## Zn2ScNO2 (#36)
DFT (PBEsol) results
formation enthalpy: -1.65 eV per atom

## Ag2B2SSe3 (#5)
TM results
formation enthalpy: -0.09 eV per atom

## SrCaO2 (Pnma)
r2SCAN meta-GGA results
formation enthalpy: -2.99 eV per atom

## WMo5Pt2 (#115)
DFT-LDA results
remark: doubtful: it includes the strain energy of another functional's geometry
formation enthalpy: -0.10 eV per atom

## YCoGa5 (P4/mmm)
MACE-MPA-0 (machine-learned potential) results
formation enthalpy: -0.48 eV per atom

## LiYPdSn (#216)
DFT-LDA results
formation enthalpy: -0.89 eV per atom

## PtNi2Al3 (#123)
r2SCAN meta-GGA results
formation enthalpy: -0.77 eV per atom

## ZrRuCoAl (#216)
vdW-DF2 results
formation enthalpy: -0.65 eV per atom

## Cu2GeS3 (#44)
r2SCAN meta-GGA results
formation enthalpy: -0.43 eV per atom
measured: Cu2GeS3 (Cc): formation enthalpy -213.7 kJ/mol (298 K, EMF)

## MnC2N2SeS (#8)
r2SCAN meta-GGA results
remark: not the ground state; doubtful: it includes the strain energy of another functional's geometry
formation enthalpy: -0.06 eV per atom

## Zn2GeO4 (#65)
SevenNet-0 (machine-learned potential) results
formation enthalpy: -1.48 eV per atom

## La2Zn2GeSn (#187)
SCAN+rVV10 results
formation enthalpy: -0.77 eV per atom

## Zr3Cu2AuAl3 (#189)
rMS-RPBEl results
formation enthalpy: -0.55 eV per atom

## AuCuBr6 (#148)
LAK results
remark: doubtful: it includes the strain energy of another functional's geometry
formation enthalpy: -0.31 eV per atom

## BaSrCd2Zn2 (#164)
HSE06 hybrid DFT results
formation enthalpy: -0.25 eV per atom

## K3VSe4 (#217)
DFT (PBEsol) results
formation enthalpy: -0.99 eV per atom